Crystal & Method & Result \\
\hline
ζ-Fe2N-type W$_2$C (010) covered by hexagonal Mg (10$\bar{1}$0) & r²SCAN+rVV10 & ideal work of separation 3.24 J m-2; minimum interfacial distance 2.09 Å \\
cubic CdS (100) on B1 MgO (100) & r²SCAN+rVV10 with HSE06 band edges & valence band lineup (film measured from the substrate) 0.746 eV; conduction band lineup (film measured from the substrate) -3.84 eV \\